Computed values

* double perovskite MgO6ReSr2: hybrid DFT (HSE06) calculated band gap 0.8 eV